Relaxed structures from a DFT study of these cases:
- an O vacancy with added NH near the interface of Al2O3 on Al0.25Ga0.75N(0001)
- an O vacancy near the interface of Al2O3 on Al0.25Ga0.75N(0001)

They can include metastable forms and reference structures, such as a clean host or a free molecule. Learned potentials proposed many of the starting structures, and made any amorphous part.

A periodic cell (Al71Ga56H5N76O78, charge -2), relaxed in r2SCAN:
286
Lattice="11.4785 0 0 -0.4415 11.47 0 -0.3357 -0.4538 23.5157" pbc="T T T"
N 3.496 0.883 0.002
N 5.575 3.177 0.015
N 7.843 5.495 0.05
N 0.8 10.091 0.049
N 8.719 2.396 0.138
N 2.527 3.998 0.115
N 10.948 4.798 0.107
N 0.356 1.683 0.182
N 4.71 6.291 0.193
N 6.918 8.595 0.175
N 3.95 9.328 0.25
N 6.535 0.164 0.306
N 1.738 7.082 0.265
N 10.04 7.847 0.316
N 9.112 10.923 0.323
Al 5.173 1.458 0.722
Ga 2.179 2.175 0.723
Ga 10.474 3.006 0.744
Ga 7.348 3.72 0.685
Ga 4.32 4.463 0.764
Ga 1.22 5.256 0.805
Ga 9.569 6.002 0.81
Ga 6.539 6.763 0.779
Al 3.485 7.572 0.843
Ga 0.356 8.353 0.849
Ga 2.562 10.624 0.76
Ga 10.958 11.342 0.804
Al 8.281 0.72 0.877
Ga 8.665 9.092 0.9
Al 5.666 9.837 0.859
N 5.168 1.392 2.662
N 2.152 2.166 2.694
N 10.513 2.969 2.694
N 7.393 3.727 2.677
N 4.313 4.489 2.717
N 6.519 6.8 2.729
N 3.394 7.559 2.726
N 5.659 9.893 2.741
N 2.549 10.67 2.716
N 10.945 11.372 2.745
N 8.234 0.684 2.752
N 1.236 5.306 2.752
N 9.607 6.015 2.759
N 0.392 8.306 2.787
N 8.721 9.092 2.812
Al 6.499 0.184 3.34
Al 3.442 0.931 3.336
Ga 5.635 3.193 3.32
Ga 2.545 3.975 3.342
Ga 3.866 9.364 3.349
Ga 0.363 1.699 3.355
Ga 8.733 2.476 3.352
Ga 10.946 4.745 3.379
Ga 7.827 5.502 3.36
Ga 4.749 6.282 3.354
Al 1.68 7.045 3.374
Ga 10.067 7.807 3.384
Ga 6.95 8.579 3.408
Ga 0.805 10.116 3.398
Ga 9.16 10.893 3.394
N 6.521 0.176 5.239
N 3.407 0.892 5.252
N 0.312 1.721 5.314
N 8.785 2.473 5.311
N 5.645 3.21 5.278
N 2.546 3.975 5.294
N 10.928 4.702 5.339
N 7.809 5.543 5.314
N 4.797 6.314 5.311
N 1.665 7.035 5.27
N 10.034 7.839 5.335
N 3.84 9.386 5.299
N 0.827 10.127 5.344
N 9.17 10.835 5.347
N 6.99 8.56 5.359
Ga 8.285 0.679 5.929
Ga 5.176 1.427 5.906
Ga 2.099 2.191 5.946
Al 10.504 2.956 5.948
Ga 7.416 3.729 5.918
Ga 4.32 4.504 5.891
Ga 9.609 6.024 5.92
Al 6.53 6.806 5.913
Ga 3.427 7.58 5.918
Ga 0.348 8.326 5.941
Al 8.735 9.085 5.934
Ga 5.632 9.867 5.92
Al 2.552 10.631 5.927
Ga 11.388 -0.082 5.964
Ga 1.224 5.253 5.95
N 4.271 4.492 7.836
N 6.535 6.807 7.802
N 8.755 9.1 7.832
N 2.572 10.605 7.83
N -0.055 -0.049 7.928
N 8.285 0.705 7.893
N 5.162 1.445 7.862
N 2.059 2.228 7.932
N 10.497 2.9 7.86
N 7.441 3.693 7.874
N 1.258 5.223 7.93
N 9.627 6.011 7.863
N 3.432 7.627 7.873
N 0.35 8.317 7.893
N 5.584 9.875 7.873
Ga 5.631 3.236 8.445
Ga 4.755 6.298 8.413
Ga 6.966 8.619 8.443
Ga 6.503 0.192 8.51
Ga 3.397 0.92 8.516
Al 0.332 1.692 8.544
Al 8.751 2.446 8.466
Al 2.575 3.969 8.485
Ga 10.915 4.716 8.507
Ga 7.85 5.518 8.459
Ga 1.68 7.051 8.513
Ga 10.061 7.791 8.511
Al 3.857 9.377 8.479
Ga 0.811 10.095 8.542
Ga 9.197 10.886 8.505
N 4.766 6.279 10.331
N 8.781 2.464 10.357
N 5.607 3.272 10.393
N 2.662 3.979 10.403
N 7.831 5.526 10.402
N 6.945 8.707 10.386
N 3.858 9.412 10.383
N 6.465 0.203 10.483
N 3.372 0.886 10.496
N 0.305 1.686 10.499
N 10.884 4.689 10.485
N 1.693 7.026 10.495
N 10.065 7.758 10.466
N 0.857 10.047 10.517
N 9.22 10.885 10.459
Ga 7.412 3.718 10.916
Ga 1.237 5.197 10.895
Ga 6.52 6.867 10.928
Ga 5.124 1.514 11.037
Al 10.462 2.931 11.048
Al 4.386 4.569 10.989
Ga 3.494 7.589 10.987
Ga 8.758 9.107 11
Al 5.598 9.905 10.99
Ga 8.286 0.683 11.066
Ga 2.086 2.228 11.064
Al 2.557 10.599 11.124
Ga -0.051 -0.176 11.186
Ga 9.55 6 11.177
Ga 0.344 8.256 11.152
H 8.312 0.725 12.602
O 1.159 4.99 12.738
O 5.354 9.867 12.738
O 7.337 3.392 12.77
O 4.735 4.77 12.767
N 6.596 7.175 12.765
O 3.808 7.468 12.812
O 9.082 8.987 12.836
O 4.736 2.026 12.874
O 10.412 2.972 12.886
O 2.608 10.793 12.93
O 1.87 2.42 13.003
O 9.07 6.1 13.033
O -0.232 10.743 13.007
O 0.232 7.894 13.08
H 6.49 6.242 13.156
Al 5.687 3.386 13.634
Al 8.218 7.656 13.575
Al 8.768 2.85 13.746
Al 0.525 3.552 13.675
Al 5.297 8.261 13.706
Al 3.938 6.017 13.829
Al 0.82 6.378 13.788
Al 4.191 10.712 13.827
Al 10.596 9.223 13.945
Al 3.317 2.178 13.998
Al 1.153 11.181 14.196
O 8.682 1.285 14.637
O -0.358 5.363 14.638
O 2.369 6.161 14.693
O 5.542 0.385 14.826
Al 9.339 5.693 14.813
O 6.958 8.568 14.781
O 4.132 3.56 14.856
O 4.236 9.293 14.875
O 3.083 0.72 15.028
O 5.069 6.747 14.953
O 9.587 7.599 15.01
O 0.431 0.816 15.063
O 6.668 2.908 15.103
O 9.021 3.942 15.066
O 0.763 9.681 15.141
O 9.479 10.194 15.134
Al 10.162 0.448 15.263
Al 7.038 1.084 15.444
O 0.865 3.357 15.415
O 7.509 5.841 15.53
Al 8.003 9.542 15.86
Al 6.503 7.235 16.019
Al 7.491 4.13 16.193
Al -0.113 4.737 16.348
Al 4.498 0.757 16.361
O 7.269 11.015 16.421
Al 2.334 6.35 16.456
Al 0.552 1.925 16.558
Al 4.349 3.873 16.598
Al 4.021 9.025 16.566
O 2.501 8.101 16.748
O 10.305 1.27 16.793
O 9.735 5.691 16.827
Al 0.989 9.136 16.785
Al 9.644 7.475 16.921
O 6.141 1.335 17.046
O 0.731 6.12 16.952
O 7.983 8.167 17.001
O 3.816 2.277 17.145
O 5.93 4.42 17.246
O 5.307 7.95 17.23
O 3.269 5.122 17.305
O 10.809 8.781 17.304
O 3.947 10.66 17.298
O -0.218 3.399 17.552
O 8.484 3.697 17.674
Al 7.158 0.293 17.942
O 1.503 1.318 17.991
Al 9.608 2.383 17.957
O 1.573 9.818 18.369
Al 9.075 5.247 18.561
O 8.48 1.113 18.659
Al 3.28 2.243 18.83
O 9.726 7.128 18.868
Al 5.066 7.582 18.951
Al 10.271 9.2 18.986
Al 1.517 -0.078 19.107
Al 5.89 4.549 19.073
O 5.897 10.704 19.09
O 2.099 3.593 19.199
O 8.673 10.023 19.185
Al 4.08 10.572 19.217
O -0.636 10.917 19.185
Al 0.274 3.364 19.337
Al 2.926 5.218 19.252
O 4.648 5.92 19.308
O 3.742 8.733 19.252
O 1.7 6.565 19.374
O 3.401 0.529 19.463
O 10.556 2.058 19.484
O 4.785 3.193 19.532
O 10.644 4.846 19.478
Al 1.949 8.37 19.528
Al 9.843 0.387 19.561
O 7.53 5.132 19.572
Al -0.174 6.571 19.683
Al 7.107 9.6 19.717
O 6.5 8.007 19.798
O 0.127 8.425 19.945
O 1.582 -0.342 21.012
O 6.711 1.993 21.195
O 0.541 3.532 21.209
O 3.043 5.029 21.169
O 3.982 10.528 21.181
O 9.283 0.52 21.281
O 2.051 8.595 21.341
O 3.391 2.202 21.41
Al 5.223 2.846 21.431
O 5.791 4.678 21.401
O 10.816 6.286 21.445
O 8.932 3.764 21.457
Al 7.59 5.048 21.52
O 7.231 9.675 21.485
Al 3.179 0.376 21.554
O 8.017 6.845 21.593
O 4.817 7.558 21.579
O 10.012 9.196 21.593
Al 0.472 9.519 21.628
Al 10.587 4.465 21.721
Al 8.327 2.035 21.763
Al 2.23 3.552 21.759
Al 4.464 5.811 21.848
Al 6.622 7.991 21.756
Al 3.671 8.923 21.909
Al 9.628 7.457 22.009
Al 8.742 10.393 22.027
H 0.016 1.204 22.675
H 6.228 -0.309 22.796
H 1.365 6.648 22.76

A periodic cell (Al71Ga56H5N76O78, charge +2), relaxed in r2SCAN:
286
Lattice="11.4785 0 0 -0.4415 11.47 0 -0.3357 -0.4538 23.5157" pbc="T T T"
N 3.487 0.879 0.022
N 5.572 3.172 0.041
N 2.523 3.996 0.133
N 10.942 4.79 0.134
N 7.835 5.489 0.071
N 0.797 10.083 0.072
N 0.349 1.673 0.205
N 8.714 2.39 0.161
N 4.706 6.285 0.216
N 6.912 8.584 0.193
N 6.529 0.152 0.327
N 1.727 7.074 0.289
N 10.031 7.837 0.336
N 3.939 9.318 0.262
N 9.107 10.911 0.345
Al 5.17 1.449 0.733
Ga 2.174 2.171 0.727
Ga 7.342 3.712 0.694
Ga 10.468 2.995 0.758
Ga 4.317 4.455 0.776
Ga 1.214 5.248 0.819
Ga 9.56 5.994 0.823
Ga 6.534 6.756 0.793
Ga 2.56 10.616 0.769
Ga 10.95 11.33 0.819
Al 8.275 0.709 0.893
Al 3.477 7.565 0.858
Ga 0.346 8.344 0.862
Ga 8.656 9.082 0.914
Al 5.657 9.825 0.871
N 5.163 1.375 2.68
N 2.143 2.152 2.704
N 10.506 2.954 2.712
N 7.388 3.711 2.696
N 4.306 4.474 2.736
N 3.387 7.545 2.748
N 2.544 10.65 2.732
N 8.23 0.664 2.775
N 1.229 5.29 2.77
N 9.599 6 2.779
N 6.512 6.783 2.754
N 0.38 8.29 2.806
N 8.71 9.073 2.834
N 5.652 9.872 2.762
N 10.937 11.354 2.763
Al 6.492 0.164 3.349
Al 3.433 0.915 3.337
Ga 5.628 3.174 3.319
Ga 2.535 3.957 3.342
Ga 0.356 1.682 3.354
Ga 8.727 2.459 3.354
Ga 10.939 4.73 3.382
Ga 7.821 5.483 3.365
Ga 4.739 6.266 3.357
Al 1.67 7.029 3.382
Ga 10.056 7.792 3.394
Ga 6.941 8.561 3.419
Ga 3.861 9.349 3.358
Ga 0.8 10.098 3.4
Ga 9.154 10.872 3.402
N 6.511 0.145 5.26
N 3.395 0.872 5.258
N 0.302 1.7 5.316
N 8.777 2.451 5.317
N 5.635 3.185 5.282
N 2.529 3.952 5.298
N 10.917 4.684 5.347
N 7.801 5.516 5.33
N 4.782 6.288 5.326
N 1.654 7.015 5.285
N 3.839 9.366 5.322
N 10.019 7.818 5.357
N 6.978 8.531 5.391
N 0.819 10.103 5.35
N 9.162 10.806 5.368
Ga 8.279 0.658 5.919
Ga 5.162 1.402 5.897
Ga 2.088 2.166 5.937
Al 10.497 2.936 5.945
Ga 7.405 3.697 5.908
Ga 4.305 4.472 5.877
Ga 1.212 5.231 5.945
Ga 9.599 5.999 5.92
Al 6.516 6.768 5.906
Ga 3.416 7.559 5.916
Ga 0.337 8.307 5.936
Al 8.722 9.059 5.948
Ga 5.627 9.84 5.929
Al 2.542 10.61 5.927
Ga 11.385 -0.103 5.954
N 4.255 4.452 7.824
N 6.516 6.751 7.827
N 2.564 10.578 7.832
N -0.063 -0.076 7.917
N 8.281 0.679 7.88
N 5.152 1.406 7.853
N 2.051 2.197 7.921
N 10.494 2.883 7.864
N 7.428 3.653 7.87
N 1.243 5.201 7.931
N 9.609 5.982 7.874
N 3.424 7.601 7.879
N 0.332 8.294 7.892
N 8.716 9.06 7.893
N 5.602 9.826 7.933
Ga 5.614 3.198 8.424
Ga 7.843 5.458 8.443
Ga 4.717 6.248 8.387
Ga 6.938 8.533 8.396
Ga 6.508 0.181 8.5
Ga 3.385 0.894 8.506
Al 0.327 1.666 8.534
Al 8.751 2.415 8.455
Al 2.556 3.935 8.468
Ga 10.905 4.693 8.505
Ga 1.664 7.028 8.496
Ga 10.058 7.755 8.514
Al 3.842 9.355 8.486
Ga 0.8 10.072 8.533
Ga 9.193 10.88 8.49
N 8.79 2.427 10.347
N 4.706 6.218 10.311
N 5.587 3.245 10.372
N 2.629 3.947 10.387
N 7.822 5.443 10.399
N 3.849 9.412 10.379
N 9.232 10.905 10.428
N 6.468 0.221 10.452
N 3.357 0.867 10.483
N 0.303 1.677 10.489
N 10.868 4.689 10.496
N 1.688 7.014 10.474
N 10.055 7.734 10.465
N 0.836 10.026 10.503
Ga 7.401 3.621 10.895
Ga 1.232 5.189 10.888
Ga 3.482 7.596 10.942
N 6.944 8.733 10.856
Ga 5.105 1.492 11.018
Al 10.461 2.917 11.046
Al 4.337 4.501 10.977
Ga 6.422 6.54 10.999
Ga 8.843 9.153 11.012
Ga 8.285 0.661 11.076
Ga 2.076 2.203 11.064
Ga 0.346 8.24 11.143
Al 5.529 9.995 11.055
Al 2.53 10.585 11.125
Ga -0.044 -0.167 11.176
Ga 9.522 5.992 11.159
N 6.72 7.872 12.228
H 8.309 0.657 12.612
O 7.334 3.353 12.746
O 4.796 4.794 12.731
O 1.239 5.006 12.729
O 3.885 7.533 12.741
O 4.721 2.014 12.847
O 9.246 9.069 12.811
O 5.225 10.109 12.764
O 10.415 2.995 12.876
O 2.536 10.793 12.908
O 1.871 2.423 12.994
O 8.893 6.161 13.001
O -0.221 10.815 12.992
O 0.285 7.893 13.056
Al 8.252 7.814 13.459
Al 5.691 3.345 13.618
Al 5.304 8.466 13.589
Al 8.771 2.862 13.741
Al 0.536 3.583 13.659
Al 4.014 6.091 13.753
Al 0.899 6.394 13.783
Al 10.687 9.273 13.947
Al 4.065 10.857 13.919
Al 3.316 2.187 13.992
Al 1.598 -0.264 14.167
O -0.347 5.359 14.541
O 8.724 1.311 14.638
Al 9.391 5.752 14.733
O 2.474 6.219 14.666
O 5.305 6.832 14.692
O 7.024 8.626 14.663
O 4.16 3.557 14.831
H 6.726 5.759 14.757
O 5.576 0.438 14.872
O 4.241 9.339 14.876
O 3.167 0.659 14.954
O 8.973 4.022 15.014
O 9.584 7.612 14.968
O 0.495 0.846 15.08
O 6.693 2.915 15.087
O 0.756 9.687 15.105
O 9.537 10.234 15.115
Al 10.221 0.488 15.254
O 0.871 3.39 15.398
Al 7.089 1.084 15.461
O 7.394 5.855 15.472
Al 8.07 9.591 15.813
Al 6.509 7.43 16.007
Al 7.511 4.043 16.241
Al -0.129 4.747 16.308
Al 4.583 0.794 16.406
Al 2.321 6.381 16.442
O 7.296 11.017 16.421
Al 0.581 1.962 16.575
Al 4.342 3.885 16.588
Al 3.983 9.085 16.572
O 9.655 5.702 16.739
O 2.484 8.133 16.723
O 10.339 1.306 16.782
O 0.674 6.199 16.806
Al 0.967 9.156 16.769
Al 9.66 7.482 16.908
O 7.965 8.175 16.92
O 6.218 1.379 17.076
O 3.829 2.283 17.126
O 5.943 4.422 17.223
O 5.258 7.951 17.177
O 3.254 5.14 17.264
O 10.778 8.822 17.279
O 3.967 10.703 17.317
O -0.194 3.437 17.546
O 8.517 3.689 17.677
Al 7.203 0.294 17.964
O 1.537 1.345 17.999
Al 9.648 2.383 17.977
O 1.555 9.829 18.352
Al 9.072 5.26 18.567
O 8.523 1.118 18.672
Al 3.264 2.246 18.818
O 9.716 7.106 18.808
Al 5.053 7.592 18.935
Al 10.284 9.248 18.97
Al 1.532 -0.064 19.113
Al 5.881 4.553 19.073
O 5.914 10.716 19.101
O 2.107 3.614 19.195
O 3.734 8.748 19.23
O 8.679 10.021 19.191
Al 4.098 10.589 19.249
O -0.626 10.947 19.185
Al 0.287 3.399 19.348
Al 2.922 5.236 19.261
O 4.641 5.927 19.274
O 1.677 6.573 19.319
O 3.403 0.537 19.481
O 10.593 2.076 19.496
O 4.779 3.196 19.522
O 10.642 4.864 19.46
Al 1.935 8.381 19.513
Al 9.867 0.411 19.599
O 7.526 5.125 19.564
Al -0.195 6.584 19.688
Al 7.114 9.604 19.736
O 6.491 8.014 19.777
O 0.104 8.429 19.929
O 1.581 -0.343 21.025
O 6.708 1.998 21.213
O 0.547 3.566 21.219
O 3.036 5.053 21.175
O 3.979 10.525 21.197
O 9.292 0.524 21.308
O 2.039 8.586 21.333
O 3.393 2.212 21.431
Al 5.217 2.849 21.426
O 5.783 4.683 21.405
O 10.798 6.288 21.449
O 8.931 3.767 21.473
Al 7.584 5.043 21.522
O 7.235 9.664 21.501
Al 3.176 0.381 21.565
O 8.008 6.841 21.599
O 4.814 7.557 21.585
O 10.019 9.196 21.621
Al 0.469 9.521 21.642
Al 10.583 4.468 21.748
Al 8.321 2.036 21.783
Al 2.234 3.567 21.772
Al 6.614 7.985 21.763
Al 4.461 5.813 21.871
Al 3.657 8.916 21.916
Al 9.616 7.459 22.027
Al 8.742 10.389 22.045
H 0.005 1.192 22.699
H 6.224 -0.322 22.817
H 1.358 6.641 22.783

A periodic cell (Al71Ga56H5N76O78, charge +3, net moment 1 μB), relaxed in r2SCAN:
286
Lattice="11.4785 0 0 -0.4415 11.47 0 -0.3357 -0.4538 23.5157" pbc="T T T"
N 3.498 0.892 0.026
N 2.532 3.999 0.128
N 10.937 4.787 0.106
N 7.837 5.49 0.071
N 0.793 10.094 0.063
N 0.361 1.679 0.201
N 8.72 2.393 0.177
N 4.703 6.29 0.212
N 6.916 8.579 0.184
N 3.942 9.329 0.246
N 6.534 0.143 0.335
N 1.727 7.078 0.272
N 10.033 7.843 0.317
N 9.109 10.918 0.342
N 5.606 3.162 0.465
Ga 2.179 2.175 0.741
Al 5.156 1.358 0.819
Ga 10.485 2.997 0.755
Ga 7.439 3.742 0.774
Ga 4.266 4.517 0.831
Ga 1.202 5.256 0.801
Ga 9.572 6.008 0.808
Ga 6.537 6.761 0.794
Al 3.473 7.582 0.846
Ga 0.345 8.352 0.847
Ga 2.553 10.615 0.759
Ga 10.951 11.337 0.815
Al 8.279 0.708 0.903
Ga 8.661 9.086 0.903
Al 5.662 9.814 0.866
N 5.164 1.36 2.73
N 2.151 2.161 2.71
N 10.514 2.961 2.709
N 7.411 3.721 2.744
N 6.519 6.786 2.745
N 3.393 7.553 2.734
N 2.546 10.66 2.721
N 8.236 0.672 2.778
N 4.304 4.489 2.769
N 1.232 5.295 2.754
N 9.608 6.008 2.764
N 0.388 8.299 2.789
N 8.719 9.08 2.819
N 5.657 9.876 2.753
N 10.945 11.365 2.756
Ga 5.635 3.178 3.341
Al 6.508 0.156 3.371
Al 3.426 0.914 3.364
Ga 0.362 1.688 3.363
Ga 8.748 2.454 3.381
Ga 2.528 3.964 3.362
Ga 10.945 4.738 3.384
Ga 7.836 5.507 3.384
Ga 4.748 6.289 3.372
Al 1.676 7.037 3.374
Ga 10.068 7.801 3.385
Ga 6.95 8.569 3.414
Ga 3.864 9.356 3.354
Ga 0.804 10.104 3.398
Ga 9.164 10.878 3.4
N 6.522 0.162 5.263
N 3.397 0.885 5.271
N 0.311 1.711 5.318
N 8.786 2.461 5.329
N 5.642 3.199 5.29
N 2.537 3.966 5.306
N 10.927 4.695 5.342
N 7.812 5.535 5.33
N 4.792 6.306 5.322
N 1.661 7.025 5.273
N 10.033 7.829 5.335
N 3.837 9.377 5.304
N 0.823 10.115 5.343
N 6.987 8.551 5.363
N 9.171 10.826 5.352
Ga 8.285 0.667 5.936
Ga 5.171 1.414 5.912
Ga 7.413 3.72 5.923
Ga 4.314 4.496 5.894
Ga 9.609 6.019 5.926
Al 6.527 6.8 5.921
Ga 3.42 7.575 5.918
Ga 0.343 8.319 5.938
Al 8.73 9.076 5.937
Ga 5.629 9.852 5.927
Al 2.546 10.619 5.935
Ga 11.387 -0.092 5.963
Ga 2.092 2.18 5.957
Al 10.506 2.95 5.958
Ga 1.218 5.249 5.957
N 4.273 4.476 7.829
N 6.535 6.793 7.807
N 8.752 9.083 7.837
N 2.569 10.59 7.831
N -0.053 -0.063 7.919
N 8.291 0.69 7.889
N 5.165 1.426 7.858
N 2.063 2.213 7.928
N 10.505 2.894 7.866
N 7.442 3.679 7.87
N 1.256 5.214 7.928
N 9.626 6 7.864
N 3.431 7.61 7.865
N 0.35 8.304 7.884
N 5.59 9.856 7.876
Ga 5.632 3.217 8.438
Ga 4.753 6.28 8.407
Ga 6.511 0.175 8.506
Ga 3.399 0.904 8.512
Al 0.338 1.676 8.546
Al 8.759 2.433 8.467
Al 2.577 3.953 8.482
Ga 10.916 4.706 8.511
Ga 7.849 5.5 8.456
Ga 1.681 7.039 8.508
Ga 10.064 7.779 8.508
Ga 6.967 8.596 8.456
Al 3.858 9.36 8.48
Ga 0.811 10.081 8.538
Ga 9.202 10.873 8.502
N 4.754 6.26 10.317
N 8.79 2.449 10.351
N 5.608 3.254 10.375
N 2.659 3.966 10.391
N 7.828 5.505 10.393
N 6.944 8.691 10.404
N 3.856 9.398 10.371
N 9.225 10.878 10.444
N 6.473 0.192 10.464
N 3.372 0.874 10.478
N 0.312 1.675 10.492
N 10.888 4.69 10.482
N 1.694 7.02 10.475
N 10.067 7.749 10.452
N 0.848 10.034 10.499
Ga 7.412 3.694 10.898
Ga 1.246 5.193 10.889
Ga 6.498 6.807 10.939
Ga 5.127 1.493 11.014
Al 10.471 2.924 11.043
Al 4.385 4.55 10.979
Ga 3.494 7.586 10.977
Ga 8.761 9.107 10.995
Al 5.586 9.904 11.004
Ga 8.286 0.673 11.066
Ga 2.092 2.215 11.058
Ga 0.345 8.25 11.141
Al 2.551 10.584 11.109
Ga -0.053 -0.18 11.178
Ga 9.543 6 11.154
H 8.334 0.681 12.604
O 7.35 3.369 12.741
O 4.784 4.776 12.738
O 1.225 5.002 12.727
N 6.605 7.396 12.686
O 5.288 9.944 12.737
O 4.742 1.996 12.842
O 3.806 7.473 12.796
O 9.131 9.014 12.815
O 10.432 2.992 12.872
O 2.566 10.775 12.895
O 1.878 2.416 12.987
O 9.039 6.13 12.995
O -0.233 10.77 12.988
O 0.256 7.892 13.051
Al 5.697 3.352 13.588
Al 8.236 7.721 13.564
Al 8.786 2.847 13.716
Al 0.551 3.57 13.658
Al 5.264 8.346 13.679
Al 3.979 6.022 13.798
Al 0.894 6.398 13.77
Al 10.632 9.246 13.93
Al 4.123 10.776 13.852
Al 3.328 2.167 13.97
Al 1.159 11.172 14.166
O 8.72 1.301 14.627
O -0.306 5.365 14.592
Al 9.434 5.721 14.721
H 6.754 5.78 14.672
O 2.424 6.183 14.703
O 5.589 0.383 14.828
O 4.143 3.569 14.795
O 6.969 8.644 14.778
O 3.154 0.657 14.95
O 5.178 6.767 14.865
O 4.199 9.314 14.878
O 8.998 3.997 15.006
O 9.582 7.591 14.987
O 0.469 0.811 15.072
O 6.686 2.903 15.068
O 0.747 9.668 15.113
O 9.506 10.2 15.121
Al 10.194 0.452 15.255
Al 7.08 1.074 15.436
O 0.859 3.36 15.405
O 7.427 5.882 15.379
Al 8.04 9.578 15.865
Al 6.483 7.405 16.05
Al 7.537 4.05 16.178
Al 4.558 0.76 16.335
Al -0.117 4.726 16.326
O 7.314 11.041 16.444
Al 0.545 1.934 16.543
Al 4.34 3.891 16.533
Al 2.299 6.366 16.466
Al 3.963 9.074 16.573
O 10.316 1.271 16.793
O 9.644 5.682 16.751
O 2.463 8.119 16.762
Al 0.955 9.16 16.779
O 0.675 6.145 16.919
Al 9.654 7.465 16.919
O 6.174 1.368 17.04
O 3.805 2.277 17.028
O 7.967 8.142 16.972
O 5.952 4.496 17.108
O 5.256 7.996 17.223
O 3.253 5.117 17.279
O 10.77 8.812 17.299
O 3.935 10.702 17.311
O -0.216 3.408 17.553
O 8.486 3.68 17.664
Al 7.174 0.317 17.952
O 1.529 1.323 17.978
Al 9.627 2.375 17.972
O 1.546 9.842 18.368
Al 3.118 2.194 18.635
Al 9.068 5.251 18.556
O 8.477 1.145 18.7
O 9.718 7.08 18.824
Al 5.894 4.645 18.903
Al 5.04 7.628 18.959
Al 10.268 9.242 18.985
Al 1.507 -0.073 19.14
O 5.892 10.743 19.103
O 2.098 3.585 19.187
Al 2.927 5.222 19.229
O 8.663 10.037 19.197
Al 4.075 10.609 19.228
O -0.643 10.943 19.224
O 4.802 3.255 19.319
O 4.65 5.948 19.257
O 3.719 8.769 19.267
Al 0.27 3.38 19.35
O 1.689 6.565 19.351
O 3.397 0.591 19.485
O 10.581 2.057 19.496
O 10.622 4.832 19.494
O 7.497 5.129 19.544
Al 1.926 8.378 19.518
Al 9.831 0.407 19.601
Al -0.187 6.571 19.68
Al 7.092 9.631 19.738
O 6.486 8.033 19.794
O 0.099 8.423 19.933
O 1.598 -0.311 21.038
Al 5.189 2.898 21.015
O 3.053 5.035 21.143
O 0.561 3.544 21.221
O 3.982 10.546 21.189
O 9.238 0.535 21.311
O 2.029 8.605 21.337
O 6.602 1.995 21.36
O 5.75 4.624 21.438
O 10.796 6.282 21.443
O 3.53 2.267 21.483
O 8.892 3.748 21.46
Al 7.557 5.032 21.516
O 7.22 9.675 21.507
Al 3.215 0.407 21.565
O 7.995 6.825 21.594
O 4.807 7.547 21.582
O 10.007 9.202 21.61
Al 0.465 9.536 21.636
Al 10.571 4.456 21.704
Al 8.278 2.035 21.805
Al 2.255 3.57 21.766
Al 6.612 7.988 21.752
Al 4.455 5.804 21.866
Al 3.657 8.927 21.893
Al 9.611 7.455 22.004
Al 8.73 10.393 22.043
H 0.024 1.202 22.695
H 6.208 -0.312 22.825
H 1.352 6.65 22.767
